According to r²SCAN, filled skutterudite Ru4PrP12 has an unscreened intraband plasma energy of 1.57 eV, a first (lowest) plasmon energy of 20.02 eV, an onset of interband transitions of 0.32 eV, a solar absorptance of an opaque sample of 58 %, a luminous transmittance of a 10 nm thick film of 28 % and an interband ε2 averaged over 800–2500 nm of 7.7. According to r²SCAN, orthorhombic PdBa3Na2 in Cmmm has an unscreened intraband plasma energy of 2.76 eV, a minimum principal-axis bare plasma energy ħω_p,min of 2.30 eV, a first (lowest) plasmon energy of 5.97 eV, a plasmonic quality factor −ε1/ε2 at 633 nm of 1.1, a solar absorptance of an opaque sample of 41 % and a luminous transmittance of a 10 nm thick film of 60 %. According to r²SCAN, orthorhombic NbHfSb in Pmmn has an unscreened intraband plasma energy of 2.62 eV, a minimum principal-axis bare plasma energy ħω_p,min of 2.07 eV, a first (lowest) plasmon energy of 18.95 eV, a solar absorptance of an opaque sample of 45 %, a luminous transmittance of a 10 nm thick film of 20 % and an energy width ΔE of the hyperbolic window of 0.00 eV. According to r²SCAN, La2CuSn3 in Fmmm has an unscreened intraband plasma energy of 2.59 eV, a minimum principal-axis bare plasma energy ħω_p,min of 2.33 eV, a first (lowest) plasmon energy of 12.78 eV, a solar absorptance of an opaque sample of 48 %, a luminous transmittance of a 10 nm thick film of 27 % and an energy width ΔE of the hyperbolic window of 0.00 eV. At the r²SCAN level, hexagonal NbHf2B6 in P6/mmm shows an unscreened intraband plasma energy of 6.68 eV, a first (lowest) plasmon energy of 22.30 eV, a solar absorptance of an opaque sample of 39 %, a luminous transmittance of a 10 nm thick film of 30 %, an energy width ΔE of the hyperbolic window of 0.00 eV and an interband ε2 averaged over 800–2500 nm of 22. According to r²SCAN, Li3AuGa2 in I41/amd has an unscreened intraband plasma energy of 6.48 eV, a minimum principal-axis bare plasma energy ħω_p,min of 5.65 eV, a first (lowest) plasmon energy of 13.51 eV, a plasmonic quality factor −ε1/ε2 at 633 nm of 1.5, a solar absorptance of an opaque sample of 26 % and a luminous transmittance of a 10 nm thick film of 51 %. According to r²SCAN, tetragonal Sn4Zn3RhBa2 in P-4m2 has an unscreened intraband plasma energy of 4.35 eV, a minimum principal-axis bare plasma energy ħω_p,min of 2.41 eV, a first (lowest) plasmon energy of 11.28 eV, a plasmonic quality factor −ε1/ε2 at 633 nm of 0.31, a solar absorptance of an opaque sample of 40 % and a luminous transmittance of a 10 nm thick film of 30 %. According to r²SCAN, tetragonal PtRhNi6 in P4/mmm has an unscreened intraband plasma energy of 6.34 eV, a minimum principal-axis bare plasma energy ħω_p,min of 6.25 eV, a plasmonic quality factor −ε1/ε2 at 633 nm of 0.55, a solar absorptance of an opaque sample of 27 %, a luminous transmittance of a 10 nm thick film of 16 % and an energy width ΔE of the hyperbolic window of 0.00 eV. According to r²SCAN, orthorhombic Ga2AgMgBa in Imm2 has an unscreened intraband plasma energy of 4.26 eV, a minimum principal-axis bare plasma energy ħω_p,min of 4.14 eV, a first (lowest) plasmon energy of 10.97 eV, a solar absorptance of an opaque sample of 41 %, a luminous transmittance of a 10 nm thick film of 19 % and an energy width ΔE of the hyperbolic window of 0.00 eV. At the r²SCAN level, monoclinic Zn11PtSr in C2/m shows an unscreened intraband plasma energy of 5.38 eV, a minimum principal-axis bare plasma energy ħω_p,min of 4.48 eV, a first (lowest) plasmon energy of 12.05 eV, a plasmonic quality factor −ε1/ε2 at 633 nm of 0.67, a solar absorptance of an opaque sample of 26 % and a luminous transmittance of a 10 nm thick film of 21 %. At the r²SCAN level, Mn3Co4Sb in I4/mmm shows an unscreened intraband plasma energy of 3.06 eV, a minimum principal-axis bare plasma energy ħω_p,min of 2.91 eV, a first (lowest) plasmon energy of 16.15 eV, a solar absorptance of an opaque sample of 49 %, a luminous transmittance of a 10 nm thick film of 20 % and an energy width ΔE of the hyperbolic window of 0.00 eV. According to r²SCAN, orthorhombic CuAgS2 in Pmmm has an unscreened intraband plasma energy of 4.39 eV, a minimum principal-axis bare plasma energy ħω_p,min of 3.13 eV, a first (lowest) plasmon energy of 3.29 eV, a photon-energy span of the clear window above the plasmon of 0.00 eV, a solar absorptance of an opaque sample of 54 % and a luminous transmittance of a 10 nm thick film of 56 %. At the r²SCAN level, orthorhombic Al5Ir2La in Immm shows an unscreened intraband plasma energy of 4.82 eV, a minimum principal-axis bare plasma energy ħω_p,min of 3.87 eV, a first (lowest) plasmon energy of 15.46 eV, a plasmonic quality factor −ε1/ε2 at 633 nm of 0.28, a solar absorptance of an opaque sample of 40 % and a luminous transmittance of a 10 nm thick film of 29 %. At the r²SCAN level, rhombohedral Au2CuPt in R3m shows an unscreened intraband plasma energy of 7.19 eV, a minimum principal-axis bare plasma energy ħω_p,min of 6.26 eV, a plasmonic quality factor −ε1/ε2 at 633 nm of 0.75, a solar absorptance of an opaque sample of 28 %, a luminous transmittance of a 10 nm thick film of 30 % and an energy width ΔE of the hyperbolic window of 0.00 eV. According to r²SCAN, orthorhombic AlIrLa in Pbcm has an unscreened intraband plasma energy of 3.29 eV, a minimum principal-axis bare plasma energy ħω_p,min of 1.70 eV, a first (lowest) plasmon energy of 13.84 eV, a solar absorptance of an opaque sample of 47 %, a luminous transmittance of a 10 nm thick film of 21 % and an energy width ΔE of the hyperbolic window of 0.00 eV. According to r²SCAN, SrPdGe3 in I4mm has an unscreened intraband plasma energy of 5.26 eV, a minimum principal-axis bare plasma energy ħω_p,min of 4.13 eV, a first (lowest) plasmon energy of 14.10 eV, a plasmonic quality factor −ε1/ε2 at 633 nm of 0.05, a solar absorptance of an opaque sample of 41 % and a luminous transmittance of a 10 nm thick film of 31 %. At the r²SCAN level, SrCa3Zn8 in P3m1 shows an unscreened intraband plasma energy of 4.23 eV, a minimum principal-axis bare plasma energy ħω_p,min of 3.54 eV, a first (lowest) plasmon energy of 11.26 eV, a plasmonic quality factor −ε1/ε2 at 633 nm of 0.62, a solar absorptance of an opaque sample of 31 % and a luminous transmittance of a 10 nm thick film of 24 %. According to r²SCAN, orthorhombic Zn3NiSr2 in Pmm2 has an unscreened intraband plasma energy of 5.08 eV, a minimum principal-axis bare plasma energy ħω_p,min of 4.33 eV, a first (lowest) plasmon energy of 5.28 eV, a plasmonic quality factor −ε1/ε2 at 633 nm of 0.94, a solar absorptance of an opaque sample of 31 % and a luminous transmittance of a 10 nm thick film of 38 %. At the r²SCAN level, tetragonal ordered Hf0.5Zr0.5TiP in I4mm shows an unscreened intraband plasma energy of 3.71 eV, a minimum principal-axis bare plasma energy ħω_p,min of 2.12 eV, a first (lowest) plasmon energy of 19.53 eV, a plasmonic quality factor −ε1/ε2 at 633 nm of 0.04, a solar absorptance of an opaque sample of 43 % and a luminous transmittance of a 10 nm thick film of 24 %. At the r²SCAN level, Sr6Rh2Ag in P-31m shows an unscreened intraband plasma energy of 2.21 eV, a minimum principal-axis bare plasma energy ħω_p,min of 2.09 eV, a first (lowest) plasmon energy of 5.15 eV, a plasmonic quality factor −ε1/ε2 at 633 nm of 0.39, a solar absorptance of an opaque sample of 45 % and a luminous transmittance of a 10 nm thick film of 45 %. At the r²SCAN level, rhombohedral Zn12Ag5La2 in R-3m shows an unscreened intraband plasma energy of 4.12 eV, a minimum principal-axis bare plasma energy ħω_p,min of 3.97 eV, a first (lowest) plasmon energy of 11.19 eV, a plasmonic quality factor −ε1/ε2 at 633 nm of 0.51, a solar absorptance of an opaque sample of 29 % and a luminous transmittance of a 10 nm thick film of 23 %. At the r²SCAN level, hexagonal RuScSb in P-62m shows an unscreened intraband plasma energy of 3.63 eV, a minimum principal-axis bare plasma energy ħω_p,min of 1.45 eV, a first (lowest) plasmon energy of 18.28 eV, a solar absorptance of an opaque sample of 48 %, a luminous transmittance of a 10 nm thick film of 22 % and an energy width ΔE of the hyperbolic window of 0.43 eV. According to r²SCAN, hexagonal PdIrLa2P2 in P-6m2 has an unscreened intraband plasma energy of 3.46 eV, a minimum principal-axis bare plasma energy ħω_p,min of 1.17 eV, a first (lowest) plasmon energy of 14.49 eV, a solar absorptance of an opaque sample of 51 %, a luminous transmittance of a 10 nm thick film of 47 % and an energy width ΔE of the hyperbolic window of 0.02 eV. According to r²SCAN, orthorhombic RhPt2S4 in Imma has an unscreened intraband plasma energy of 2.63 eV, a minimum principal-axis bare plasma energy ħω_p,min of 2.54 eV, a first (lowest) plasmon energy of 22.05 eV, a solar absorptance of an opaque sample of 52 %, a luminous transmittance of a 10 nm thick film of 23 % and an energy width ΔE of the hyperbolic window of 0.00 eV.